crystal; space group; functional; result
trigonal TiAt2; P-3m1, trigonal; r2SCAN+rVV10; "electrons per atom (filled shells, Ti 3d) 2.8; band centre from the valence band top (filled shells, Ti 3d) -1.15 eV; electrons per atom (filled shells, At 6p) 5.3; band centre from the valence band top (filled shells, At 6p) -3.51 eV"
La2Pd4GaSi3; P-4m2; r2SCAN meta-GGA; "electrons per atom (filled shells, Ga 4s) 1.2; band centre from the Fermi level (filled shells, Ga 4s) -6.57 eV; electrons per atom (filled shells, Ga 4p) 2.1; band centre from the Fermi level (filled shells, Ga 4p) -3.10 eV; electrons per atom (filled shells, Si 3p) 2.8; band centre from the Fermi level (filled shells, Si 3p) -3.13 eV"
tetragonal Pt4Rh4Nb; I4/mmm, tetragonal; r2SCAN meta-GGA; "electrons per atom (filled shells, Nb 4d) 4.0; band centre from the Fermi level (filled shells, Nb 4d) -3.52 eV; electrons per atom (filled shells, Rh 4d) 8.2; band centre from the Fermi level (filled shells, Rh 4d) -2.86 eV; electrons per atom (filled shells, Pt 5d) 8.9; band centre from the Fermi level (filled shells, Pt 5d) -3.73 eV"
NiTiO3; R3c; r2SCAN+U; "electrons per atom (filled shells, Ni 3d) 8.2; band centre from the valence band top (filled shells, Ni 3d) -2.53 eV; electrons per atom (filled shells, Ti 3d) 1.9; band centre from the valence band top (filled shells, Ti 3d) -3.55 eV; electrons per atom (filled shells, O 2p) 5.0; band centre from the valence band top (filled shells, O 2p) -2.95 eV"
rhombohedral Pt3Te8; R-3, rhombohedral; r2SCAN+rVV10; "electrons per atom (filled shells, Pt 5d) 8.9; band centre from the Fermi level (filled shells, Pt 5d) -4.19 eV; electrons per atom (filled shells, Te 5s) 1.9; band centre from the Fermi level (filled shells, Te 5s) -11.98 eV; electrons per atom (filled shells, Te 5p) 4.0; band centre from the Fermi level (filled shells, Te 5p) -3.93 eV"
RbZn(HSeO3)2Cl; P2/c; r2SCAN meta-GGA; "electrons per atom (filled shells, Rb 4p) 6.0; band centre from the valence band top (filled shells, Rb 4p) -8.30 eV; electrons per atom (filled shells, Zn 3d) 10; band centre from the valence band top (filled shells, Zn 3d) -4.16 eV; electrons per atom (filled shells, H 1s) 0.4; band centre from the valence band top (filled shells, H 1s) -6.68 eV"
YRh3SiB; P-6m2; r2SCAN meta-GGA; "electrons per atom (filled shells, B 2p) 2.4; band centre from the Fermi level (filled shells, B 2p) -4.07 eV"
tetragonal ZnZr2Mg2; I4/mmm, tetragonal; r2SCAN meta-GGA; "electrons per atom (filled shells, Zr 4d) 3.5; band centre from the Fermi level (filled shells, Zr 4d) -1.34 eV; electrons per atom (filled shells, Zn 3d) 9.9; band centre from the Fermi level (filled shells, Zn 3d) -7.17 eV"
triclinic AlMo2Si3; P1, triclinic; r2SCAN meta-GGA; "electrons per atom (filled shells, Mo 4d) 5.7; band centre from the Fermi level (filled shells, Mo 4d) -2.69 eV; electrons per atom (filled shells, Al 3p) 2.1; band centre from the Fermi level (filled shells, Al 3p) -4.44 eV; electrons per atom (filled shells, Si 3p) 2.6; band centre from the Fermi level (filled shells, Si 3p) -4.40 eV"
trigonal PtKCsF6; P-31c, trigonal; r2SCAN meta-GGA; "electrons per atom (filled shells, Cs 5p) 6.0; band centre from the valence band top (filled shells, Cs 5p) -5.76 eV; electrons per atom (filled shells, K 3p) 6.0; band centre from the valence band top (filled shells, K 3p) -10.99 eV; electrons per atom (filled shells, Pt 5d) 7.4; band centre from the valence band top (filled shells, Pt 5d) -2.94 eV"
monoclinic NiTaTe2; P2_1/c, monoclinic; r2SCAN+rVV10; "electrons per atom (filled shells, Ni 3d) 8.9; band centre from the Fermi level (filled shells, Ni 3d) -2.32 eV; electrons per atom (filled shells, Ta 5d) 4.2; band centre from the Fermi level (filled shells, Ta 5d) -2.92 eV; electrons per atom (filled shells, Te 5s) 1.8; band centre from the Fermi level (filled shells, Te 5s) -11.89 eV"
tetragonal AlNi3Y2Ge4; P-4m2, tetragonal; r2SCAN meta-GGA; "electrons per atom (filled shells, Y 4d) 2.2; band centre from the Fermi level (filled shells, Y 4d) -2.96 eV; electrons per atom (filled shells, Ni 3d) 8.9; band centre from the Fermi level (filled shells, Ni 3d) -2.24 eV; electrons per atom (filled shells, Al 3p) 2.2; band centre from the Fermi level (filled shells, Al 3p) -4.79 eV"